[HSE06+D3(BJ)] Hf3S4Se4Zr (P2/m), Sb dopant on a Se site (next to 3 Hf), 1 in 8: computed energy gap between occupied and unoccupied states = 0.000 eV
[PBEsol] AgCdCuGeSe4 (I-4), Ni dopant on an Ag site, 1 in 4 (remark: doubtful: the moment doesn't fit the electron count, so bands are partly filled on this k-mesh): computed energy gap between occupied and unoccupied states = 0.000 eV
[SCAN+rVV10] In6NP5 (Pmm2), neutral P-site vacancy (site 3 of 3), 24-atom cell: computed energy gap between occupied and unoccupied states = 0.000 eV
[r2SCAN] CdHgSTe (R3m), neutral antisite Cd on the Hg sublattice (next to 3 S and 1 Te), 32-atom cell: computed energy gap between occupied and unoccupied states = 0.000 eV
[PBEsol] dimagnesium silicate (P-3m1), Co dopant on a Mg site (site 2 of 2), 1 in 12: computed energy gap between occupied and unoccupied states = 0.458 eV
[HSEsol] CaFeO2Cl (C2/m), neutral Ca-on-Fe antisite, 30-atom cell (remark: not the ground state): computed energy gap between occupied and unoccupied states = 0.689 eV, net magnetic moment of the simulation cell (spin only) = 24 Bohr magnetons, maximum atom-resolved spin moment = 4.038 Bohr magnetons
[TASK] B6P2AsSb3 (P3m1), neutral B vacancy (next to 3 As and 1 Sb), 48-atom cell (remark: doubtful: the moment doesn't fit the electron count, so bands are partly filled on this k-mesh): computed energy gap between occupied and unoccupied states = 0.000 eV
[PBEsol] chalcopyrite cadmium germanium diarsenide, Na dopant on a Ge site, 1 in 8: computed energy gap between occupied and unoccupied states = 0.000 eV